## hexagonal YPo (space group P6_3/mmc)
HSE06 results
remark: doubtful
mean Fermi velocity: 5.659 10⁵ m/s

## trigonal HfVSnS6 (hafnium vanadium tin sulfide) (space group P3m1), ferromagnetic
mTASK results
largest spin moment on one atom: 1.821 μB